Computed values

crystal	symmetry	theory	remark	result
Bi2GaTl	P-4m2	TPSS	doubtful	density of states within about 0.2 eV of the Fermi level 0.297 states/eV per atom
β′-AgMg	-	optB88-vdW	-	density of states within about 0.2 eV of the Fermi level 0.283 states/eV per atom; mean Fermi velocity 12.73 10⁵ m/s